Simulation summary

We ran r2SCAN+rVV10 on monoclinic PdNb2Se2S4 [#12] (at 600 kelvin) and found that its lattice component of thermal conductivity (κl) is 7.2 W m⁻¹ K⁻¹, its lattice thermal conductivity κl in the absence of isotopic disorder is 7.3 W m⁻¹ K⁻¹, its κL at 100 nm grain size is 4.9 W m⁻¹ K⁻¹, its phonon thermal diffusivity is 3.7 mm²/s, its isochoric heat capacity Cv is 1.98 MJ/(m³ K) and its mode-heat-capacity-weighted average anharmonic linewidth as a percentage of frequency is 1.8.